DFT results

According to DFT-HSE06, tetragonal TaNbCo2Si2 (P-4m2) has a lattice parameter a of 3.938 Å, a cell length c of 5.570 Å, a density of 8.608 g/cm3, an average nearest-neighbor distance of 2.411 Å and a Si–neighbour distance averaged over the 4 closest atoms of 2.412 Å.

At the rev-vdW-DF2 level, tetragonal TiCuAu (I4mm) (remark: doubtful: it includes the strain energy of another functional's geometry) shows an E_form of -0.3 eV/atom.

According to DFT-HSE06, rhombohedral HAlO2 (R3m) has a calculated minimum direct energy gap of 8.033 eV.

As measured, Mg2Si (Fm-3m) has a band gap of 0.77 eV (antifluorite, 0 K). At the mTASK level, cubic Mg2Si (Fm-3m) shows a calculated band gap E_g of 0.9 eV.